r²SCAN+rVV10 predicts that the ligand transfer F* + AlCl3 → Cl* + AlFCl2, which hands Cl to a top Hf atom (originally bonded to 6 F) on (100)-oriented HfF4 surface (1.52 nm² cell) has a net Bader charge on the reacting Hf atom at the saddle point of 2.88 e, a net Bader charge on the reacting F atom at the saddle point of -0.76 e, a net Bader charge on the reacting Al atom at the saddle point of 2.51 e and a net Bader charge on the reacting Cl atom at the saddle point of -0.71 e.